First-principles data

dichromium carbide (Cr$_2$C) in P$\bar{3}$m1 by r²SCAN => E$_{form}$ 0.08 eV/atom
PbHfSi2O7 in C2 by r²SCAN => E$_{form}$ -2.92 eV/atom
Sc$_3$Mg$_2$Al intermetallic in P4/mmm by r²SCAN => E$_{form}$ -0.19 eV/atom
Sc$_8$PdCu$_2$ intermetallic in C2/m by r²SCAN => E$_{form}$ -0.27 eV/atom
SrGdCuTeS2 in Cmcm by r2SCAN+rVV10 => E$_{form}$ -1.72 eV/atom
lanthanum cobalt palladium antimonide LaCoPdSb$_2$ in P4/nmm by r²SCAN => E$_{form}$ -0.77 eV/atom
Mg$_2$Pt$_2$Sn intermetallic in Immm by r²SCAN => E$_{form}$ -0.69 eV/atom
cesium lanthanum protactinium selenide Cs$_3$La$_2$PaSe$_6$ in C2/m by r2SCAN+rVV10 => E$_{form}$ -1.90 eV/atom
KScNpCl6 in C2/c by r2SCAN+U => E$_{form}$ -2.29 eV/atom
K2CuRh3F12 in C2/m by r²SCAN => E$_{form}$ -2.03 eV/atom
Sr$_2$Pd$_3$CuAl$_4$ intermetallic in P$\bar{4}$m2 by r²SCAN => E$_{form}$ -0.63 eV/atom
AgInSn intermetallic in Ima2 by r²SCAN => E$_{form}$ 0.05 eV/atom
platinum(IV) sulfide (PtS$_2$) in Pnma by r²SCAN => E$_{form}$ -0.36 eV/atom; vs expt.: PtS2 (CdI2 type, P-3m1): formation enthalpy = -0.386 eV/atom (298 K)
PmBr2Cl in Cmcm by r2SCAN+rVV10 => E$_{form}$ -2.36 eV/atom
LaW2B6 in Immm by r²SCAN => E$_{form}$ -0.47 eV/atom
Y$_2$Ni$_2$In$_3$ intermetallic in C2/m by r²SCAN => E$_{form}$ -0.48 eV/atom